## hexagonal La₂O₃ (space group P-3m1, #164), V_La–Ge_La complex, charge -1, spin 1/2, about C1 symmetry, nucleus: La with 7 O at 2.28 to 2.88 Å, 2.88 Å from the atom with the most spin
DFT-HSE06 results
remark: this charge is never the stable one; the isotropic part lacks core polarization
principal ¹³⁹La hyperfine coupling of smallest magnitude: -11.4 MHz
¹³⁹La A-tensor principal component (intermediate in magnitude): -13.2 MHz
¹³⁹La A-tensor principal component (largest in magnitude): -13.8 MHz

## first-order saddle point on the gas-phase protolysis pathway from W(CH₃O)₂F₄ + CH₃OH to W(CH₃O)₃F₃ + HF, along the singlet reaction coordinate
ωB97X-D3(BJ) results
distance between the H and F atoms of the bond being made: 1.08 Å
Mayer bond order of the incipient H···F bond: 0.60

## HfF₄ (amorphous), ligand transfer F* + TiCl4 → Cl* + TiFCl3, which hands Cl to a top Hf atom (originally bonded to 6 F), A = 1.39 nm² per surface cell
RPBE//r2SCAN+rVV10 results
remark: not checked against measurements; one site of one small amorphous model
energy of the most strongly bound state found relative to the separated reactants: 0.76 eV
reaction energy from the strongest-bound state located to the separated products: -0.68 eV

## reaction 1/2 [Cu(iPr-amd)]2(g) + 1/2 [Al(N(CH3)2)3]2(g) → Cu(s) + Al(N(CH3)2)2(iPr-amd)(g) + CH3NCH2(g) + 1/2 H2(g), iPr-amd: N,N'-diisopropylacetamidinate
RPBE//rev-vdW-DF2 results
remark: this method missed its lab check, putting depositions too far uphill
reaction energy (electronic): -0.09 eV
ΔG_rxn (200 °C, each gas at 1 bar): -1.62 eV
ΔG_rxn (300 °C, each gas at 1 bar): -1.89 eV
ΔG_rxn (400 °C, each gas at 1 bar): -2.17 eV

## a-In–Ga–Zn–O with cation ratio In:Ga:Zn = 2:1:3, Zn atom (bonded to 4 O and 1 H; to 4 O without the defect; 1.80 Å from the defect) at two interstitial H from a split H2 (charge 0; as one H on metal and a hydroxyl; the metals nearest to either H are Zn at 1.7 Å, Zn at 1.8 Å, Zn at 2.2 Å, In at 2.6 Å and In at 2.8 Å)
DFT-r2SCAN results
remark: not checked against measurements; a learned potential made the glass; with the core hole its sign may differ
Zn 1s XPS binding energy shift (initial-state approximation) referenced to the mean of all Zn sites in the defect-free film: -0.21 eV
initial-state Zn 1s core-level binding energy shift relative to the same atom in the defect-free structure: -0.04 eV

## •Ge≡O3 defect near the GeO₂/Ge(001) interface, 3.7 Å into the amorphous GeO2 from interface 2, total charge 0, reaction: Ge-H + NH3 → Ge-NH2 + H2
RPBE + transition-state theory with a kT/h prefactor results
remark: one path at one site in one model; the bonds that change differ from those named; more than one step, with one saddle converged; not checked against measurements
log10 of the forward rate constant (s⁻¹) from the ZPE-corrected barrier at 125 °C: -4.7
log10 of the forward rate constant (s⁻¹) from the ZPE-corrected barrier at 400 °C: 2.7

## bare Ag(111), ordered monolayer of the alkyne C12H5F17 (R-C≡CH → RCC* + ½ H2, R = 1H,1H,2H,2H-perfluorodecyl), 3.47 molecules per nm², 1 per cell
r2SCAN+rVV10 on rev-vdW-DF2 geometries results
remark: not checked against measurements
monolayer formation energy per molecule from the uncoated substrate and the vapor (negative values favorable): -1.14 eV
work function of the surface without the monolayer: 4.51 eV

## reaction Pt(CH3)2(CO)2* → Pt(CH3)2(CO)* + CO* on Si-terminated PtSi(011) (axes b < a < c) precovered with 5.7 Cl per nm², lateral cell area: 1.58 nm²
optB88-vdW//rev-vdW-DF2 results
remark: the same calculation in rev-vdW-DF2 missed its lab check on clean surfaces' barriers; the surface itself rearranges
energy barrier for the surface reaction from the adsorbed initial state: 1.20 eV

## B/NiSi(010) (single adatom, clean surface, Pnma setting with b shortest)
transition-state theory on RPBE with r2SCAN+rVV10's prefactor results
remark: the same calculation in r2SCAN+rVV10 missed its lab check on barriers; it lies within the top layers, so is no ordinary adatom; probably depends on the cell's size; the thin slab distorts; the surface is metastable, as it has a lower form; the prefactor is assumed, and may be tenfold off
per-path rate constant for hopping in the direction with the second-lowest barrier at 25 °C: 8.8e-08 s⁻¹
per-path rate constant for hopping in the direction with the second-lowest barrier at 100 °C: 0.00097 s⁻¹
per-path rate constant for hopping in the direction with the second-lowest barrier at 250 °C: 39 s⁻¹
per-path rate constant for hopping in the direction with the second-lowest barrier at 400 °C: 14000 s⁻¹

## COOH adsorbed on Mo(321) precovered with 1.8 acac per nm², 1.67 nm² cell, acac: acetylacetonate
r2SCAN+rVV10//rev-vdW-DF2 results
remark: the same calculation in rev-vdW-DF2 missed its lab check on clean surfaces; the layer has a lower arrangement that the search missed; the clean surface's cell may differ in width
coverage-induced change in adsorption energy from the clean surface (positive if weaker): -0.08 eV

## a-In–Ga–Zn–O with cation ratio In:Ga:Zn = 5:1:3, In atom (bonded to 5 O and 1 H; to 5 O without the defect; 1.93 Å from the defect) at an O vacancy with one H 3.7 Å away (charge +1; as H on metal; the missing O was bonded to 3 In and 1 Zn; the metals nearest to the vacant site are Zn at 1.6 Å, In at 2.1 Å, In at 2.6 Å, Zn at 3.0 Å and In at 3.0 Å)
LAK on r2SCAN geometries results
remark: such values missed their lab check, which had only other elements; a learned potential made the glass
QCC C_Q for In-115: 126 MHz

## AlN(0001) with 3/4 ML F, relative to top-layer Al, etch step *AlF2 + *N + HF(g) + H2O(g) → *AlF2-F + *N-H + H2O(g) (HF splitting its H-F bond over AlF2 and N, with H2O as the proton's relay), 1.00 nm² slab model
rev-vdW-DF2//r2SCAN+rVV10 results
remark: not checked against measurements; the polar slab has an unscreened field
ΔE_ads of the co-adsorbed reactant pair (negative if favorable): -3.69 eV

## sapphire (Al₂O₃), Si_Al–Mg_Al complex, charge +1, spin 1/2, about C1 symmetry, nucleus: Si with 6 O at 1.76 to 1.89 Å, part of the defect, 5.56 Å from the atom with the most spin
DD-PBE0 on HSE06 geometries results
N↑ − N↓ in the atom's Voronoi cell: 0.000 electrons

## elementary step Al(C₂H₅)₃* → Al(C₂H₅)₂* + C₂H₅* over the Al termination of Al₃Ta(110) in the presence of preadsorbed chlorine (7.2 atoms/nm²), lateral cell area: 1.4 nm²
r2SCAN+rVV10//rev-vdW-DF2 results
remark: the same calculation in rev-vdW-DF2 missed its lab check on clean surfaces' barriers; the barrier may be far too high, as the path may not begin at the reactant's lowest pose; the surface itself rearranges; counts from the reactant's rearranged layer; the top may be too high, as its layer is in a higher form than the reactant's; may include a further rebuilding of the surface; it binds differently on the clean surface; the clean surface's value is doubtful
change in apparent activation energy relative to the clean surface, both measured from the gas phase: 1.30 eV

## amorphous InGaZnO₄ with 6.9 OH groups/nm², B atom (in BClHO; bonded to O and Cl, and to O of the surface) of the adsorbed product of the step O-BCl2* + H2O → O-BCl(OH)* + HCl (earlier: BCl3 binds at O-H and loses Cl as HCl), surface coverage 0.86 nm⁻²
PBEsol ΔSCF on r2SCAN+rVV10 geometries results
remark: not checked against measurements; one small patch, and a learned potential made the glass; the surface is metastable, as it has a lower form; the product may have lower forms
XPS chemical shift of B 1s vs. B bonded to 3 Cl in BCl₃(g): -3.22 eV

## reaction CoCp(CO)2* → CoCp(CO)* + CO* on Si-terminated CoSi2(111) precovered with 2.0 (Cp) per nm², lateral cell area: 1.49 nm²
rev-vdW-DF2 results
remark: the layer rearranges into a higher form than its reference, and a lower one may exist; the search may have missed a lower arrangement of the layer
Co-C separation at the saddle point for the dissociating bond: 3.06 Å
TS imaginary mode frequency with a frozen slab (absolute value): 42 1/cm
Q_ads^TS (Bader, net): -0.58 e
ΔZPE‡ (forward): -0.03 eV